Simulation summary

| crystal | space group | system | theory | remark | A_iso(¹⁷⁷Hf) [MHz] | ¹⁷⁷Hf anisotropic hyperfine parameter b (A∥ = a + 2b) [MHz] |
|---|---|---|---|---|---|---|
| monoclinic HfO2 | P21/c | Mg on Hf's site next to S on O's site, charge +1, spin 1/2, on the O site with 3 Hf at a mean 2.08 Å, about C1 symmetry, nucleus: Hf with 7 O at 2.02 to 2.25 Å and 1 S at 3.15 Å, 3.15 Å from the atom with the most spin | HSE06 | this charge is never the stable one; the isotropic part lacks core polarization | 12.4 | 1.30 |